Computed values

| crystal | case | theory | remark | result |
|---|---|---|---|---|
| wurtzite AlN with 8.33% Gd on the cation sublattice | (0001) thin film under +3% biaxial strain, one quasirandom Al<sub>44</sub>Gd<sub>4</sub>N<sub>48</sub> supercell | r2SCAN+rVV10 | - | mean in-plane Born effective charge of Al (plane normal to c) 2.57 e; average cc component of the Born effective charge tensor of Al 2.75 e; mean in-plane Born effective charge of Gd (plane normal to c) 3.13 e; average cc component of the Born effective charge tensor of Gd 3.47 e; mean in-plane Born effective charge of N (plane normal to c) -2.62 e; average cc component of the Born effective charge tensor of N -2.81 e |
| AlN (wurtzite), B content 8.33% and Gd content 8.33% of cation sites | zero external stress, random alloy modelled by one Al<sub>40</sub>B<sub>4</sub>Gd<sub>4</sub>N<sub>48</sub> SQS | r2SCAN+rVV10 | - | mean in-plane Born effective charge of Al (plane normal to c) 2.58 e; average cc component of the Born effective charge tensor of Al 2.74 e; mean in-plane Born effective charge of B (plane normal to c) 2.30 e; average cc component of the Born effective charge tensor of B 2.44 e; mean in-plane Born effective charge of Gd (plane normal to c) 3.24 e; average cc component of the Born effective charge tensor of Gd 3.23 e |
| wurtzite AlN with Zn on 16.7% of the cation sites and Zr on 16.7% of the cation sites | (0001) film at 0% biaxial strain, one quasi-random Al32Zn8Zr8N48 cell | r2SCAN+rVV10 | - | mean in-plane Born effective charge of Al (plane normal to c) 2.64 e; average cc component of the Born effective charge tensor of Al 2.77 e; mean in-plane Born effective charge of Zn (plane normal to c) 1.83 e; average cc component of the Born effective charge tensor of Zn 1.96 e; mean in-plane Born effective charge of Zr (plane normal to c) 3.93 e; average cc component of the Born effective charge tensor of Zr 4.31 e |
| wurtzite Al0.75Sc0.25N with Mg on 8.33% of the cation sites and Ti on 8.33% of the cation sites | stress-free, one quasi-random Al28Sc12Ti4Mg4N48 cell | r2SCAN+rVV10 | - | mean in-plane Born effective charge of Al (plane normal to c) 2.65 e; average cc component of the Born effective charge tensor of Al 2.79 e; mean in-plane Born effective charge of Ti (plane normal to c) 3.51 e; average cc component of the Born effective charge tensor of Ti 3.87 e; mean in-plane Born effective charge of Sc (plane normal to c) 3.03 e; average cc component of the Born effective charge tensor of Sc 3.32 e |
| AlN (wurtzite), Be content 16.7% and Ge content 16.7% of cation sites | zero external stress, random alloy modelled by one Al<sub>32</sub>Be<sub>8</sub>Ge<sub>8</sub>N<sub>48</sub> SQS | r2SCAN+rVV10 | - | mean in-plane Born effective charge of Al (plane normal to c) 2.56 e; average cc component of the Born effective charge tensor of Al 2.71 e; mean in-plane Born effective charge of Be (plane normal to c) 1.81 e; average cc component of the Born effective charge tensor of Be 1.86 e; mean in-plane Born effective charge of Ge (plane normal to c) 3.01 e; average cc component of the Born effective charge tensor of Ge 3.24 e |
| AlN (wurtzite), In content 8.33% and La content 8.33% of cation sites | zero external stress, random alloy modelled by one Al<sub>40</sub>In<sub>4</sub>La<sub>4</sub>N<sub>48</sub> SQS | r2SCAN+rVV10 | - | mean in-plane Born effective charge of Al (plane normal to c) 2.59 e; average cc component of the Born effective charge tensor of Al 2.71 e; mean in-plane Born effective charge of In (plane normal to c) 2.72 e; average cc component of the Born effective charge tensor of In 2.95 e; mean in-plane Born effective charge of La (plane normal to c) 3.80 e; average cc component of the Born effective charge tensor of La 3.82 e |
| wurtzite AlN with Lu on 33.3% of the cation sites | (0001) film at -3% biaxial strain, one quasi-random Al32Lu16N48 cell | r2SCAN+rVV10 | - | mean in-plane Born effective charge of Al (plane normal to c) 2.61 e; average cc component of the Born effective charge tensor of Al 2.72 e; mean in-plane Born effective charge of Lu (plane normal to c) 2.91 e; average cc component of the Born effective charge tensor of Lu 3.03 e; mean in-plane Born effective charge of N (plane normal to c) -2.71 e; average cc component of the Born effective charge tensor of N -2.82 e |
| AlN (wurtzite), Ca content 16.7% and Hf content 16.7% of cation sites | (0001) thin film under +1% biaxial strain, one quasirandom Al<sub>32</sub>Ca<sub>8</sub>Hf<sub>8</sub>N<sub>48</sub> supercell | r2SCAN+rVV10 | - | mean in-plane Born effective charge of Al (plane normal to c) 2.64 e; average cc component of the Born effective charge tensor of Al 2.75 e; mean in-plane Born effective charge of Ca (plane normal to c) 2.16 e; average cc component of the Born effective charge tensor of Ca 2.24 e; mean in-plane Born effective charge of Hf (plane normal to c) 3.48 e; average cc component of the Born effective charge tensor of Hf 3.88 e |
| monoclinic (P21/c) Hf0.5Zr0.5O2 with Al on 6.25% of the cation sites and W on 3.12% of the cation sites | stress-free, one quasi-random Zr15Hf14Al2WO64 cell | r2SCAN+rVV10 | - | Born effective charge Z* of Al (average) 3.48 e; Born effective charge Z* of Hf (average) 5.18 e; Born effective charge Z* of Zr (average) 5.24 e; Born effective charge Z* of W (average) 6.61 e; Born effective charge Z* of O (average) -2.57 e |
| AlN (wurtzite), Mg content 4.17% and Ti content 4.17% of cation sites | zero external stress, random alloy modelled by one Al<sub>44</sub>Mg<sub>2</sub>Ti<sub>2</sub>N<sub>48</sub> SQS | r2SCAN+rVV10 | - | mean in-plane Born effective charge of Al (plane normal to c) 2.56 e; average cc component of the Born effective charge tensor of Al 2.71 e; mean in-plane Born effective charge of Mg (plane normal to c) 1.83 e; average cc component of the Born effective charge tensor of Mg 1.96 e; mean in-plane Born effective charge of Ti (plane normal to c) 3.17 e; average cc component of the Born effective charge tensor of Ti 3.70 e |
| wurtzite AlN with 16.7% Lu on the cation sublattice | (0001) thin film under +1% biaxial strain, one quasirandom Al<sub>40</sub>Lu<sub>8</sub>N<sub>48</sub> supercell | r2SCAN+rVV10 | - | mean in-plane Born effective charge of Al (plane normal to c) 2.59 e; average cc component of the Born effective charge tensor of Al 2.73 e; mean in-plane Born effective charge of Lu (plane normal to c) 2.83 e; average cc component of the Born effective charge tensor of Lu 3.21 e; mean in-plane Born effective charge of N (plane normal to c) -2.63 e; average cc component of the Born effective charge tensor of N -2.81 e |
| wurtzite AlN with 16.7% La on the cation sublattice | (0001) thin film under +1% biaxial strain, one quasirandom Al<sub>40</sub>La<sub>8</sub>N<sub>48</sub> supercell | r2SCAN+rVV10 | - | mean in-plane Born effective charge of Al (plane normal to c) 2.61 e; average cc component of the Born effective charge tensor of Al 2.72 e; mean in-plane Born effective charge of La (plane normal to c) 3.80 e; average cc component of the Born effective charge tensor of La 3.98 e; mean in-plane Born effective charge of N (plane normal to c) -2.80 e; average cc component of the Born effective charge tensor of N -2.93 e |
| wurtzite Al0.75Sc0.25N with B on 12.5% of the cation sites | stress-free, one quasi-random Al30Sc12B6N48 cell | r2SCAN+rVV10 | - | mean in-plane Born effective charge of Al (plane normal to c) 2.63 e; average cc component of the Born effective charge tensor of Al 2.77 e; mean in-plane Born effective charge of B (plane normal to c) 2.24 e; average cc component of the Born effective charge tensor of B 2.65 e; mean in-plane Born effective charge of Sc (plane normal to c) 3.14 e; average cc component of the Born effective charge tensor of Sc 3.37 e |
| wurtzite AlN with Sc on 8.33% of the cation sites | (0001) film at +1% biaxial strain, one quasi-random Al44Sc4N48 cell | r2SCAN+rVV10 | - | mean in-plane Born effective charge of Al (plane normal to c) 2.56 e; average cc component of the Born effective charge tensor of Al 2.72 e; mean in-plane Born effective charge of Sc (plane normal to c) 2.92 e; average cc component of the Born effective charge tensor of Sc 3.20 e; mean in-plane Born effective charge of N (plane normal to c) -2.59 e; average cc component of the Born effective charge tensor of N -2.76 e |
| wurtzite AlN with a B cation site fraction of 25% and every dopant column along c fully occupied | Al<sub>36</sub>B<sub>12</sub>N<sub>48</sub> periodic cell, no epitaxial constraint, relaxed lattice | r2SCAN+rVV10 | - | mean in-plane Born effective charge of Al (plane normal to c) 2.55 e; average cc component of the Born effective charge tensor of Al 2.76 e; mean in-plane Born effective charge of B (plane normal to c) 2.28 e; average cc component of the Born effective charge tensor of B 2.23 e; mean in-plane Born effective charge of N (plane normal to c) -2.48 e; average cc component of the Born effective charge tensor of N -2.63 e |
| wurtzite AlN with Gd on 33.3% of the cation sites | (0001) film at -2% biaxial strain, one quasi-random Al32Gd16N48 cell | r2SCAN+rVV10 | - | mean in-plane Born effective charge of Al (plane normal to c) 2.63 e; average cc component of the Born effective charge tensor of Al 2.74 e; mean in-plane Born effective charge of Gd (plane normal to c) 3.26 e; average cc component of the Born effective charge tensor of Gd 3.34 e; mean in-plane Born effective charge of N (plane normal to c) -2.84 e; average cc component of the Born effective charge tensor of N -2.94 e |
| wurtzite Al<sub>0.75</sub>Sc<sub>0.25</sub>N with 8.33% La on the cation sublattice | (0001) thin film under +1% biaxial strain, one quasirandom Al<sub>32</sub>Sc<sub>12</sub>La<sub>4</sub>N<sub>48</sub> supercell | r2SCAN+rVV10 | - | mean in-plane Born effective charge of Al (plane normal to c) 2.64 e; average cc component of the Born effective charge tensor of Al 2.76 e; mean in-plane Born effective charge of La (plane normal to c) 3.80 e; average cc component of the Born effective charge tensor of La 3.81 e; mean in-plane Born effective charge of Sc (plane normal to c) 3.05 e; average cc component of the Born effective charge tensor of Sc 3.36 e |
| wurtzite Al<sub>0.75</sub>Sc<sub>0.25</sub>N with 8.33% B on the cation sublattice | (0001) thin film under -1% biaxial strain, one quasirandom Al<sub>32</sub>Sc<sub>12</sub>B<sub>4</sub>N<sub>48</sub> supercell | r2SCAN+rVV10 | - | mean in-plane Born effective charge of Al (plane normal to c) 2.61 e; average cc component of the Born effective charge tensor of Al 2.75 e; mean in-plane Born effective charge of B (plane normal to c) 2.19 e; average cc component of the Born effective charge tensor of B 2.68 e; mean in-plane Born effective charge of Sc (plane normal to c) 3.07 e; average cc component of the Born effective charge tensor of Sc 3.22 e |
| AlN (wurtzite), Mg content 16.7% and Ti content 16.7% of cation sites | (0001) thin film under +3% biaxial strain, one quasirandom Al<sub>32</sub>Mg<sub>8</sub>Ti<sub>8</sub>N<sub>48</sub> supercell | r2SCAN+rVV10 | - | mean in-plane Born effective charge of Al (plane normal to c) 2.65 e; average cc component of the Born effective charge tensor of Al 2.86 e; mean in-plane Born effective charge of Mg (plane normal to c) 1.86 e; average cc component of the Born effective charge tensor of Mg 2.12 e; mean in-plane Born effective charge of Ti (plane normal to c) 3.44 e; average cc component of the Born effective charge tensor of Ti 3.91 e |
| aluminum–cerium co-doped tetragonal ZrO<sub>2</sub> (P42/nmc), on 6.25% and 3.12% of cation sites respectively, with 1.56% of O sites vacant as compensation | zero external stress, random alloy modelled by one Zr<sub>29</sub>Al<sub>2</sub>CeO<sub>63</sub> SQS | r2SCAN+rVV10 | the tetragonal cell is distorted, and is tetragonal only on average | Born effective charge Z* of Al (average) 3.10 e; Born effective charge Z* of Zr (average) 5.37 e; Born effective charge Z* of Ce (average) 5.35 e; Born effective charge Z* of O (average) -2.66 e |
| O-deficient, Al-doped monoclinic ZrO<sub>2</sub> (P21/c), 6.25% of cation sites holding Al and 1.56% of O sites empty for charge neutrality | lattice-matched to the polar phase's (001) plane under +3% biaxial strain, own minimum-energy orientation, cation disorder from a single Zr<sub>30</sub>Al<sub>2</sub>O<sub>63</sub> SQS | r2SCAN+rVV10 | - | Born effective charge Z* of Al (average) 3.32 e; Born effective charge Z* of Zr (average) 5.22 e; Born effective charge Z* of O (average) -2.59 e |
| AlN (wurtzite), Mg content 8.33% and Hf content 8.33% of cation sites | (0001) thin film under +2% biaxial strain, one quasirandom Al<sub>40</sub>Mg<sub>4</sub>Hf<sub>4</sub>N<sub>48</sub> supercell | r2SCAN+rVV10 | - | mean in-plane Born effective charge of Al (plane normal to c) 2.57 e; average cc component of the Born effective charge tensor of Al 2.76 e; mean in-plane Born effective charge of Mg (plane normal to c) 1.83 e; average cc component of the Born effective charge tensor of Mg 2.08 e; mean in-plane Born effective charge of Hf (plane normal to c) 3.49 e; average cc component of the Born effective charge tensor of Hf 4.16 e |
| AlN (wurtzite), Ga content 12.5% and Y content 12.5% of cation sites | zero external stress, random alloy modelled by one Al<sub>36</sub>Ga<sub>6</sub>Y<sub>6</sub>N<sub>48</sub> SQS | r2SCAN+rVV10 | - | mean in-plane Born effective charge of Al (plane normal to c) 2.58 e; average cc component of the Born effective charge tensor of Al 2.71 e; mean in-plane Born effective charge of Y (plane normal to c) 3.20 e; average cc component of the Born effective charge tensor of Y 3.32 e; mean in-plane Born effective charge of Ga (plane normal to c) 2.60 e; average cc component of the Born effective charge tensor of Ga 2.79 e |
| Al<sub>0.75</sub>Sc<sub>0.25</sub>N (wurtzite), Mg content 4.17% and Hf content 4.17% of cation sites | zero external stress, random alloy modelled by one Al<sub>32</sub>Sc<sub>12</sub>Hf<sub>2</sub>Mg<sub>2</sub>N<sub>48</sub> SQS | r2SCAN+rVV10 | - | mean in-plane Born effective charge of Al (plane normal to c) 2.62 e; average cc component of the Born effective charge tensor of Al 2.75 e; mean in-plane Born effective charge of Hf (plane normal to c) 3.60 e; average cc component of the Born effective charge tensor of Hf 4.02 e; mean in-plane Born effective charge of Sc (plane normal to c) 3.00 e; average cc component of the Born effective charge tensor of Sc 3.27 e |
| wurtzite AlN with 25% Sc on the cation sublattice | (0001) thin film under -3% biaxial strain, one quasirandom Al<sub>36</sub>Sc<sub>12</sub>N<sub>48</sub> supercell | r2SCAN+rVV10 | - | mean in-plane Born effective charge of Al (plane normal to c) 2.59 e; average cc component of the Born effective charge tensor of Al 2.70 e; mean in-plane Born effective charge of Sc (plane normal to c) 3.03 e; average cc component of the Born effective charge tensor of Sc 3.16 e; mean in-plane Born effective charge of N (plane normal to c) -2.70 e; average cc component of the Born effective charge tensor of N -2.81 e |
| wurtzite AlN with Er on 16.7% of the cation sites | stress-free, one quasi-random Al40Er8N48 cell | r2SCAN+rVV10 | - | mean in-plane Born effective charge of Al (plane normal to c) 2.58 e; average cc component of the Born effective charge tensor of Al 2.71 e; mean in-plane Born effective charge of Er (plane normal to c) 3.02 e; average cc component of the Born effective charge tensor of Er 3.28 e; mean in-plane Born effective charge of N (plane normal to c) -2.65 e; average cc component of the Born effective charge tensor of N -2.80 e |
| AlN (wurtzite), Li content 8.33% and Ta content 8.33% of cation sites | zero external stress, random alloy modelled by one Al<sub>40</sub>Li<sub>4</sub>Ta<sub>4</sub>N<sub>48</sub> SQS | r2SCAN+rVV10 | - | mean in-plane Born effective charge of Al (plane normal to c) 2.59 e; average cc component of the Born effective charge tensor of Al 2.79 e; mean in-plane Born effective charge of Li (plane normal to c) 0.91 e; average cc component of the Born effective charge tensor of Li 1.10 e; mean in-plane Born effective charge of Ta (plane normal to c) 3.98 e; average cc component of the Born effective charge tensor of Ta 4.72 e |
| O-deficient, Al-doped monoclinic ZrO<sub>2</sub> (P21/c), 18.8% of cation sites holding Al and 4.69% of O sites empty for charge neutrality | zero external stress, random alloy modelled by one Zr<sub>26</sub>Al<sub>6</sub>O<sub>61</sub> SQS | r2SCAN+rVV10 | - | Born effective charge Z* of Al (average) 3.25 e; Born effective charge Z* of Zr (average) 5.16 e; Born effective charge Z* of O (average) -2.52 e |
| wurtzite AlN with Ca on 8.33% of the cation sites and Ti on 8.33% of the cation sites | (0001) film at +3% biaxial strain, one quasi-random Al40Ca4Ti4N48 cell | r2SCAN+rVV10 | - | mean in-plane Born effective charge of Al (plane normal to c) 2.60 e; average cc component of the Born effective charge tensor of Al 2.79 e; mean in-plane Born effective charge of Ca (plane normal to c) 2.11 e; average cc component of the Born effective charge tensor of Ca 2.39 e; mean in-plane Born effective charge of Ti (plane normal to c) 3.45 e; average cc component of the Born effective charge tensor of Ti 4.00 e |
| AlN (wurtzite), Mg content 16.7% and V content 8.33% of cation sites | zero external stress, random alloy modelled by one Al<sub>36</sub>Mg<sub>8</sub>V<sub>4</sub>N<sub>48</sub> SQS | r2SCAN+rVV10 | - | mean in-plane Born effective charge of Al (plane normal to c) 2.63 e; average cc component of the Born effective charge tensor of Al 2.76 e; mean in-plane Born effective charge of Mg (plane normal to c) 1.83 e; average cc component of the Born effective charge tensor of Mg 2.06 e; mean in-plane Born effective charge of V (plane normal to c) 3.12 e; average cc component of the Born effective charge tensor of V 3.53 e |
| wurtzite AlN with 16.7% In on the cation sublattice | (0001) thin film under -2% biaxial strain, one quasirandom Al<sub>40</sub>In<sub>8</sub>N<sub>48</sub> supercell | r2SCAN+rVV10 | - | mean in-plane Born effective charge of Al (plane normal to c) 2.55 e; average cc component of the Born effective charge tensor of Al 2.68 e; mean in-plane Born effective charge of In (plane normal to c) 2.63 e; average cc component of the Born effective charge tensor of In 2.82 e; mean in-plane Born effective charge of N (plane normal to c) -2.56 e; average cc component of the Born effective charge tensor of N -2.70 e |
| wurtzite AlN with Mg on 25% of the cation sites and Ta on 12.5% of the cation sites | (0001) film at +1% biaxial strain, one quasi-random Al30Mg12Ta6N48 cell | r2SCAN+rVV10 | - | mean in-plane Born effective charge of Al (plane normal to c) 2.64 e; average cc component of the Born effective charge tensor of Al 2.75 e; mean in-plane Born effective charge of Ta (plane normal to c) 3.74 e; average cc component of the Born effective charge tensor of Ta 4.53 e; mean in-plane Born effective charge of Mg (plane normal to c) 1.82 e; average cc component of the Born effective charge tensor of Mg 2.04 e |